Computed values

- m-HfO2(001) surface hydroxylated with 7.6 bridge-bonded OH per nm², reaction O-H* + Hf(NEtMe)4 → O-Hf(NEtMe)3* + HNEtMe (first ligand exchange), 1.06 nm² cell: ωB97M-V//r2SCAN+rVV10 (remark: not checked against measurements) reaction energy ΔE, separated reactants → separated products -2.16 eV, energy change from the separated reactants to the separated products, at the energetically preferred site found -3.16 eV, E(adsorbed products) − E(separated reactants), before desorption -3.03 eV, E_des (product) 0.87 eV
- a-InGaZnO4 at a low density of 5.24 g/cm³, O atom (bonded to 2 In and 1 Zn; 3.41 Å from the defect) at an O vacancy holding two H (charge +2; as one H on metal and a hydroxyl; the missing O was bonded to 2 In and 2 Zn; nearest metals Zn at 1.9 Å, Zn at 2.0 Å, In at 2.3 Å, In at 2.7 Å and Ga at 3.5 Å): LAK on r2SCAN geometries (remark: such values missed their lab check; a learned potential made the glass) NQCC C_Q for ¹⁷O 5.77 MHz
- bare Cu(111), C atom (bonded to H and 2 C; one of 4 alike) of intact adsorbed benzotriazole, coverage 1.14 per nm²: PBEsol ΔSCF on r2SCAN+rVV10 geometries (remark: not checked against measurements) core-level C 1s binding-energy shift (relative to C bonded to H and 2 C in gaseous benzotriazole, 1.38 and 1.40 Å from its heavy neighbours, after adding the adsorbate-free surface's work function) -1.17 eV
- In single atom on free-standing 1L h-BN with a four-atom vacancy cluster (one N plus three neighbours) whose 6 rim atoms are substituted by O: RPBE on r2SCAN+rVV10 geometries (remark: not checked against measurements) trans-sheet penetration energy barrier measured from the as-landed position 1.51 eV
- a-Si3N4 surface bearing 4.3 NH2 groups and 4.3 NH groups per nm², reaction [C5H7O2]* + Ru(cymene)(chd) → [C5H7O2]Ru(cymene)* + chd (Ru(cymene)(chd) = (1,3-cyclohexadiene)(p-cymene)ruthenium) at a full inhibitor layer of acetylacetone (enol) (bound by Hacac + NH2* → C5H7O2* + NH3; 3.4 per nm²), 1.16 nm² cell, gas at 10 Pa: transition-state theory on HSE06-D3(BJ)//r2SCAN+rVV10 (remark: not checked against measurements; its edge-sharing tetrahedra may be unusually reactive; no saddle was found; one patch of a glass that a learned potential made; the products lie above the transition state; the slab has a lower form; with estimated vibrations) log10 γ (γ = reaction probability per collision) at 250 °C -26.6
- reaction Al(Me-amd)(CH3)2* → Al(CH3)2* + Me-amd* on Ni(111), Me-amd: N,N'-dimethylacetamidinate: RPBE//rev-vdW-DF2 (remark: this method puts whole depositions too far uphill) reaction energy relative to isolated adsorbed species, without coadsorbate interactions 0.11 eV
- the gas-phase reaction Ge(NEt2)4 + H2S → Ge(NEt2)3(SH) + HNEt2: ωB97M-V//PBE0-D3(BJ) (remark: not checked against measurements) enthalpy of reaction at 298 K -36.9 kJ mol⁻¹, ΔG_rxn at 298 K and 1 bar -51 kJ mol⁻¹, ΔG_rxn at 500 K and 1 bar -60 kJ mol⁻¹, ΔG_rxn at 700 K and 1 bar -70 kJ mol⁻¹
- bulk GaAs (F-43m) in which 1.56% of the arsenic sites are occupied by germanium (impurity density 3.4×10²⁰ cm⁻³), periodic array of neutral dopants, at the undoped r2SCAN lattice, no spin-orbit coupling: LAK on r2SCAN geometries (remark: the same calculation in HSE06 missed its lab check) theoretical ΔEg on doping (host-like band edges) -0.054 eV
- H adatom on Ru(0001) already carrying 3.9 CO species/nm², 1.02 nm² cell: RPBE//rev-vdW-DF2 (remark: the same calculation in rev-vdW-DF2 missed its lab check on clean surfaces) H2(g)-referenced formation energy -0.40 eV, weakening of adsorption relative to the clean surface (positive if weaker) 0.07 eV
- (001)-oriented monoclinic HfO2 on amorphous SiO2, Si atom (bonded to 3 O at 1.70 to 1.75 Å and 1 Hf at 2.90 Å; 1.4 Å from the defect's centre; 0.6 Å into the amorphous SiO2 from the interface) at an O vacancy (charge -1; spin moment 1 μB; 0.2 Å into the monoclinic HfO2 from the interface) in a stack: HSE06 ΔSCF (remark: atoms' shifts narrowly missed their lab check; one small model of the interface; the mean of any spin-split line; the frozen core made Si's shifts 12% too large in test molecules) silicon 2p binding energy minus its average over the interior of the amorphous SiO2 lacking the defect -2.52 eV
- one Ga atom on suspended single-layer 1T-SnS2 with a closest-spaced pair of V_S, one per face: HSE06+rVV10 on r2SCAN+rVV10 geometries (remark: the same calculation in r2SCAN+rVV10 missed its lab check) binding strength at the deepest site, measured from the isolated atom (positive if bound) 2.11 eV, energy relative to an adatom on the pristine sheet at its deepest site 0.10 eV
- hexagonal osmium (Os) (space group #194), cobalt diffusing by the vacancy mechanism, on Os's site, paired with a vacancy of Os: RPBE on r2SCAN geometries magnetic moment of Co at the transition state 0.0 μ_B